DFT results

formula & space group & system & theory & remark & result \\
\hline
GaAl2Sb3 & P3m1 & (11-20) surface, 6.6 Å film & PBE+D3 & doubtful: it includes the strain energy of another functional's geometry & specific surface energy 0.7 J/m² \\
BiSbSeTe2 & Pm & sheet, 2 layers & HSE & - & calculated VBM–CBM gap 0.7 eV \\
YLu$_3$Ni$_4$Sb$_4$ & #215 & - & GGA-PBEsol & - & calculated VBM–CBM gap 0.2 eV \\
(0 1 0) In$_2$GaSb$_3$ surface & #44 & 20.3 Å thick & HSE03 & - & ionization potential (IP) 4.7 eV \\
Hg2ZnTeS2 & Cm & neutral Hg-on-Te antisite, 30-atom cell, from the pure elements & LDA & doubtful: it includes the strain energy of another functional's geometry & defect formation energy 2.1 eV \\
HfO$_2$ (hafnium(IV) oxide) & - & thin film exposing the (001) face, ~8 Å thick, outermost Hf replaced by V & LDA & - & ionization potential (IP) 4.8 eV \\
SnGe$_7$Se$_5$S$_3$ & #6 & - & rev-vdW-DF2 & - & mass per unit volume 5.058 g/cm^3; average nearest-neighbour interatomic distance 2.537 Å; lattice parameter a 8.709 Å; unit cell dimension b 3.858 Å; c lattice constant 11.74 Å; interaxial angle β in the conventional cell 111.5 degrees \\
ordered WSe$_{0.25}$S$_{1.75}$ & - & point defect V$_{S}^{0}$ (site 2 of 3) in a sheet, relative to the pure elements, supercell of 36 atoms & r²SCAN & - & defect formation energy 3.2 eV \\
Li$_4$MgHg$_2$Ge & #160 & point defect V$_{Li}^{0}$ (next to 3 Ge, 4 Hg, 4 Li and 3 Mg), 32-atom simulation cell & GGA-PBEsol & - & average outward displacement of the defect's nearest neighbors -0.047 Å; largest host-atom relaxation distance 0.299 Å \\
(3 1 1) CoCu$_2$ surface & #225 & 8.2 Å thick & r²SCAN & - & magnetization M 0.6 μB per atom \\
zinc-blende GeC & F-43m & - & PBE0@PBE & - & calculated VBM–CBM gap 3.0 eV \\
ordered GaTe$_{0.5}$Se$_{0.5}$ & - & point defect V$_{Te}^{0}$ (site 3 of 3) in a sheet, 36-atom simulation cell & SCAN & doubtful & electron affinity 4.2 eV \\
2H-MoTe2 & P63/mmc & sheet, 2 layers & r²SCAN & - & CBM effective mass 0.54 m_e \\
Ga$_4$AlSb$_3$As$_2$ & #44 & - & optB88-vdW & - & E$_{mix}$ (ref. Ga$_4$AlSb$_5$ and Ga$_4$AlAs$_5$, both Imm2) 17.39 meV/atom \\
La$_4$Sb$_3$ & #220 & point defect B$_{i}^{0}$, 28-atom simulation cell & WC & - & mean density of states in a window of roughly ±0.4 eV centred on E$_F$ 0.788 states/eV per atom \\
(0 0 1) elemental silicon-I surface & - & slab thickness 5.4 Å, H-passivated & GGA-PBE & - & electron affinity 3.4 eV \\